Calculated properties

We ran RPBE on interstitial hydrogen at the Σ3 (111)[1-10] symmetric tilt GB in RuAl (CsCl structure type) (1 solute atom per 0.62 nm²) (remark: not checked against measurements) and found that its segregation energy from an interstitial site in bulk RuAl (negative if bound) (most stable site) is -0.05 eV.
We ran GGA-PBEsol on RuAl(110) / TiN(111) (N-terminated) coincidence interface containing interstitial H (A = 1.64 nm² per solute, coincidence lattice of 13:21 surface meshes, azimuthal rotation 11.3°, TiN strained by 1.7% and -1.2%) (remark: not checked against measurements; an idealized interface, with no sites tried inside the TiN) and found that its segregation energy from an interstitial site in bulk RuAl (negative if bound) (most stable site) is -0.24 eV.
We ran RPBE on interstitial N segregated to the RuAl(110)/3C-SiC(111) interface with Si termination of the SiC (A = 1.64 nm² per solute, coincidence lattice of 13:20 surface meshes, azimuthal rotation 16.1°, SiC strained by 0.8% and -1.3%) (remark: not checked against measurements; an idealized interface, with no sites tried inside the SiC) and found that its segregation energy from an interstitial site in bulk RuAl (negative if bound) (most stable site) is -1.39 eV.